DFT results

Within hybrid DFT (HSE06), the point defect Oᵢ in monoclinic Ge1 O6 Se2 (space group P2₁/c) is found to have an ε(+1/0) − E_v of 0.36 eV, an E_c − ε(+1/0) of 5.46 eV, an ε(0/-2) − E_v of 4.00 eV and an E_c − ε(0/-2) of 1.82 eV.
Zn_Ga-Be_Ga in monoclinic Ga₂O₃ was studied in hybrid DFT (HSE06) (remark: the host may rearrange around Be_Ga–Zn_Ga(+1)), where its net spin magnetic moment m_s at defect charge +1 equals 1 μ_B.
The point defect Mg_In in tetragonal ordered InAs₀.₅P₀.₅ (space group P-4m2) (Δμ at the growth limit of lowest defect ΔH_f) was studied in r2SCAN+rVV10 with HSE06 band edges, where its charge-state 0 formation energy (E_F at the VB maximum) equals 1.01 eV and its charge-state -1 formation energy (E_F at the VB maximum) equals 1.04 eV.
A neutral O vacancy in NiSb2O6 (space group P42/mnm) (site 4f at 0.31 0.31 0, O-rich) was studied in r2SCAN+U, where its ΔM_tot equals 0.0 μ_B.